Task: estimate the DFT-HSE06 result for Si on Ga's site with added H near the interface of Al2O3 on GaN(0001) (6.1 Å inside GaN from interface 1, Al2O3/GaN on the (0001) Ga face) (remark: one site in one model; the passivant doesn't stay bonded at the defect).
Answer: net spin moment of the cell at charge +1 1 μ_B and max. Hirshfeld spin per atom (Ga, q = +1) 0.31 μ_B

Q: What does DFT-HSE06 give for 2 F added to a regular As-As bond near the interface of Al2O3 on the As-terminated (001) face of In0.5Ga0.5As (1.2 Å into In0.5Ga0.5As from its As-terminated (001) underside, which forms interface 2 with Al2O3) (remark: one site in one model; the passivant doesn't stay bonded at the defect)?
A: The net spin moment of the cell at charge -2 is 0.00 μ_B.

Task: estimate the DFT-HSE06 result for interstitial H near the interface of orthorhombic HfO2(100) on amorphous Al2O3 (6.3 Å into the orthorhombic HfO2 from interface 2, bonded to 1 O at charge +1, bonded to 2 Hf at charge -1) (remark: one site in one model).
Answer: net spin moment of the cell at charge -1 0.00 μ_B, d(H–Hf), shortest bond of the H atom, q = -1 1.975 angstrom and IAO-based partial atomic charge on H at total charge -1 -0.23 e

Q: What does DFT-HSE06 give for an O vacancy with added NH near the interface of orthorhombic HfO2(100) on amorphous SiO2 (0.7 Å into the orthorhombic HfO2 from interface 1) (remark: one site in one model; the passivant doesn't stay bonded at the defect; its depth differs with its charge)?
A: The net spin moment of the cell at charge +2 is 0.00 μ_B.

Task: estimate the HSE06-D3(BJ) on r2SCAN+rVV10 geometries result for one H atom on freestanding O-doped porous graphene (one C₆ ring removed, O substituting for the 6 rim atoms) (in the landing configuration).
Answer: net spin magnetic moment μ_s 1 μ_B

Task: estimate the DFT-HSE06 result for a Si vacancy near the interface of nitrided SiO2 on the polar faces of 4H-SiC (0.6 Å into the 4H-SiC from interface 1, the Si face, (0001), of 4H-SiC against nitrided SiO2, at a site bonded to 3 C + 1 N) (remark: one site in one model).
Answer: net spin moment of the cell at charge -2 2 μ_B, nearest C–C spacing across the vacancy for q = -2 3.29 angstrom and max. Hirshfeld spin per atom (C, q = -2) 0.52 μ_B

Q: What does DFT-HSE06 give for In on Si's site with added H near the interface of Si4O5N2 on Si(001) (3.4 Å into the Si from interface 1) (remark: one site in one model)?
A: The net spin moment of the cell at charge 0 is 0.00 μ_B.

Q: What does DFT-HSE06 give for a Si dangling bond (backed by two Si and one Ge) with N in place of the Si near the interface of SiO2 on Si0.5Ge0.5(001) strained to Si (d_int = 0.8 Å (in Si0.5Ge0.5, from interface #2)) (remark: one site in one model)?
A: The net spin moment of the cell at charge 0 is 0.00 μ_B, the d(N–Si), shortest bond of the N atom, q = 0 is 1.818 angstrom and the IAO-based partial atomic charge on N at total charge 0 is -0.93 e.

Task: estimate the DFT-HSE06 result for N_O defect near the interface between amorphous HfO2 and the amorphous In3GaZn2O8 beneath it (a-In3GaZn2O8 side, 2.6 Å from interface 1, local coordination 3 In + 1 Zn) (remark: one site in one model).
Answer: net spin moment of the cell at charge -1 0.00 μ_B, d(N–Zn), shortest bond of the N atom, q = -1 1.904 angstrom and IAO-based partial atomic charge on N at total charge -1 -1.16 e

Q: What does DFT-HSE06 give for Sc on Al's site near the interface of amorphous Al2O3 on amorphous InGa3Zn2O8 (0.1 Å into the amorphous InGa3Zn2O8 from interface 1, at a site bonded to 5 O) (remark: one site in one model)?
A: The net spin moment of the cell at charge 0 is 0.00 μ_B, the d(Sc–O), shortest bond of the Sc atom, q = 0 is 1.945 angstrom and the IAO-based partial atomic charge on Sc at total charge 0 is 1.38 e.

Q: What does DFT-HSE06 give for an O vacancy near the interface of HfO2/SiO2 on Si(001) (2.3 Å into amorphous SiO2 from interface 3 (second SiO2/HfO2 interface), site bonded to 2 Si) (remark: one site in one model)?
A: The net spin moment of the cell at charge +2 is 0.00 μ_B and the nearest Si–Si spacing across the vacancy for q = +2 is 6.15 angstrom.

Task: estimate the DFT-HSE06 result for a Si dangling bond (backed by three Si) with added OH near the interface of SiO2 on Si0.75Ge0.25(001) strained to Si (0.8 Å into the Si0.75Ge0.25 from interface 2) (remark: one site in one model; its depth differs with its charge).
Answer: net spin moment of the cell at charge 0 0.00 μ_B

Task: estimate the DFT-HSE06 result for Ti_ads on free-standing monolayer puckered SnSe (remark: the same atoms are lower as another defect; such sites, shapes and spins missed their lab check).
Answer: net spin polarization N_↑ − N_↓ in the +2 charge state 2 μ_B, d_min(Ti–Se) in charge state +2 2.53 angstrom, height of the Ti atom above the outermost atomic plane (q = +2) 0.72 angstrom, Q_B(Ti) at q = +2 1.24 e, net spin polarization N_↑ − N_↓ in the +1 charge state 1 μ_B and d_min(Ti–Se) in charge state +1 2.37 angstrom

Task: estimate the DFT-HSE06 result for a Ge vacancy near the interface of pseudomorphic Ge on Si(001) (d = 3.6 Å into Ge from interface 1, 4 bonded Ge neighbours) (remark: one site in one model).
Answer: net spin moment of the cell at charge -2 0.00 μ_B and nearest Ge–Ge spacing across the vacancy for q = -2 2.75 angstrom

Task: estimate the DFT-HSE06 result for an O vacancy with added SH near the a-SiO2/a-InGaZnO4 interface (within non-crystalline InGaZnO4, 1.3 Å from interface no. 1) (remark: one site in one model; the passivant doesn't stay bonded at the defect).
Answer: net spin moment of the cell at charge +6 1 μ_B and max. Hirshfeld spin per atom (S, q = +6) 0.54 μ_B

Q: What does DFT-HSE06 give for interstitial O near the interface of monoclinic ZrO2(001) on amorphous SiO2 (2.4 Å into the monoclinic ZrO2 from interface 1, bonded to 1 O at charge +2, bonded to 1 Si + 1 Zr at charge -2) (remark: one site in one model; the defect moves or rebonds away from this site)?
A: The net spin moment of the cell at charge 0 is 0.00 μ_B, the d(O–Si), shortest bond of the O atom, q = 0 is 1.586 angstrom and the IAO-based partial atomic charge on O at total charge 0 is -0.89 e.

Task: estimate the r2SCAN+rVV10 result for single Cl atom, free-standing graphene, 21.8° tilt grain boundary of 5- and 7-rings (at the TS for diffusion through the layer) (remark: bonds of the sheet break open).
Answer: net spin magnetic moment μ_s 0.00 μ_B

Q: What does r2SCAN+rVV10 give for one O atom on free-standing monolayer h-BN with a four-atom hole (one N and its three neighbours) whose 6 rim atoms are replaced by O (where it lands) (remark: bonds of the sheet break open)?
A: The net spin magnetic moment μ_s is 0.00 μ_B.

Task: estimate the DFT-HSE06 result for a regular Si-Si bond with added Cl near the SiO2/Si(001) interface (model 3) (1.6 Å from interface 1 on the Si side) (remark: one site in one model; the passivant doesn't stay bonded at the defect; its depth differs with its charge).
Answer: net spin moment of the cell at charge -1 0.00 μ_B, d(Cl–Si), shortest bond of the Cl atom, q = -1 2.317 angstrom and IAO-based partial atomic charge on Cl at total charge -1 -0.40 e

Q: What does DFT-HSE06 give for V_O with 2 N substituting for 2 adjacent O, near the amorphous HfO2/amorphous In2O3 interface (within non-crystalline In2O3, 0.6 Å from interface no. 1) (remark: one site in one model)?
A: The net spin moment of the cell at charge +6 is 0.00 μ_B.

Task: estimate the DFT-HSE06 result for In on As's site near the interface of HfO2 on In-terminated InAs(001) (8.2 Å into the InAs from interface 1, the upper cation-terminated (001) face of InAs against HfO2, at a site bonded to 4 In) (remark: one site in one model).
Answer: net spin moment of the cell at charge -1 1 μ_B, shortest bond length of the In atom, to In, charge state -1 2.692 angstrom, IAO-based partial atomic charge on In at total charge -1 -0.28 e and max. Hirshfeld spin per atom (In, q = -1) 0.24 μ_B

Task: estimate the DFT-HSE06 result for V_O with 2 N substituting for 2 adjacent O, near the amorphous HfO2/amorphous InGaZn4O7 interface (within non-crystalline InGaZn4O7, 0.6 Å from interface no. 1) (remark: one site in one model; the defect moves or rebonds away from this site).
Answer: net spin moment of the cell at charge +6 0.00 μ_B

Task: estimate the DFT-HSE06 result for an O vacancy plus 2 F close to the interface between Al2O3 and 4H-polytype SiC(0001) (depth 0.8 Å in a-Al2O3 from interface 1, on Si-face 4H-SiC (0001)) (remark: one site in one model).
Answer: net spin moment of the cell at charge 0 0.00 μ_B

Q: What does DFT-HSE06 give for the nitrogen-vacancy–fluorine complex near the interface of HfO2-capped GaN(0001) (1.5 Å inside GaN from interface 1, HfO2/GaN on the (0001) Ga face) (remark: one site in one model)?
A: The net spin moment of the cell at charge +1 is 1 μ_B, the d(F–Ga), shortest bond of the F atom, q = +1 is 1.928 angstrom, the IAO-based partial atomic charge on F at total charge +1 is -0.44 e and the max. Hirshfeld spin per atom (Ga, q = +1) is 0.41 μ_B.